Q: What does HSE06+D3(BJ) give for Bi₃InS₆ [R3m, no. 160]?
A: The calculated band gap is 1.5 eV.

Task: estimate the evGW0@r2SCAN result for NiTa₂Cl₁₂ [P1̄, no. 2] (-3.6% uniaxial strain along [100], other dimensions held).
Answer: calculated band gap 4.5 eV

Q: What does hybrid DFT (HSE06) give for Rb2BaZn2S4 [P1]?
A: The calculated band gap is 3.0 eV.

Task: estimate the HISS result for MnFeAu₄Ga₂ [P4/mmm, no. 123] (on the lattice of MnFePt4Ga2).
Answer: calculated band gap 0.0 eV

Q: What does r2SCAN0 give for Na3LuCl6 [R3]?
A: The calculated band gap is 8.0 eV.

Q: What does ωB97X give for C₂H₆Hg [P2₁/c, no. 14]?
A: The calculated band gap is 9.7 eV.

Task: estimate the hybrid DFT (HSE06) result for LaTiO3 [Imma] (on the lattice of LaGaO3).
Answer: calculated band gap 0.0 eV
As measured, unstrained LaTiO3 (phase not stated) has a band gap of 0.2 eV (Mott insulating phase, approximate).

Q: What does BEEF-vdW give for a 2D slab of TaMoS₂Se₂ (+4% uniaxial strain along a shortest lattice vector, other dimensions held)?
A: The calculated band gap is 0.0 eV.

Q: What does hybrid DFT (HSE06) give for Ce3Pt4Ge2Si2 [Immm] (at 3 GPa)?
A: The calculated band gap is 0.0 eV.

Task: estimate the optPBE-vdW result for HfCo₂P₂ [I4/mmm, no. 139].
Answer: calculated band gap 0.0 eV

Task: estimate the GW (G₀W₀@r2SCAN) result for Sr2CuO2I [R-3m] (-2.4% biaxial strain in the (0001) plane).
Answer: calculated band gap 3.8 eV

Task: estimate the DFT (PBEsol) result for Sn₃Si₃C₄Ge₂ [P3m1, no. 156].
Answer: calculated band gap 0.0 eV